Compound  Case  Functional  Remark  Average bond length for the stretching mode [Å]  Longitudinal interatomic force constant (Cartesian IFC) of the bond [eV/Å²]
hydroxylated (101) face of α-cristobalite SiO$_{2}$ with 4.9 OH nm⁻² present as single silanols  band of the antisymmetric C-H stretch of CH3 bonded to N (the 2nd highest in wavenumber of 3 such; one mode per cell) at the reacting site after the step O-H* + Mo(NtBu)2(NMe2)2 → O-Mo(NtBu)2(NMe2)* + HNMe2, cell covering 1.6 square nanometres  r2SCAN+rVV10  the product may have lower forms  1.094  29.6
Si(110) covered with hydrogen except at the reacting site  band of the Si-H stretch of SiH3 bonded to Ge (2 modes per cell) at the reacting site after the step SiH4(g) → SiH3* + H* (at two bonded surface atoms (bare Ge and bare Ge)), cell covering 1.3 square nanometres  r2SCAN+rVV10  the product may have lower forms  1.486  16.6